Simulation summary

1. thermal ALD of Ru on Ru(10-15) from Ru(dmbd)(CO)3, then O2, then H2, doses: 10 Pa for 2 s then 100 Pa for 10 s then 100 Pa for 10 s, with 5 s purges, dmbd: 2,3-dimethylbutadiene: a mean-field microkinetic model on rev-vdW-DF2 (worse than guessing on published processes) (remark: this model missed its lab check; every site acts as a step edge in the model; the precursor already loosens a ligand as it lands; the model has no sink for the precursor's carbon, so any that stays limits growth; no sign that the precursor is stable; the precursor may go on decomposing, so the real window may end far lower; the film may be impure; the window has gaps) maximum ALD window temperature in a 50–400 °C scan 400 °C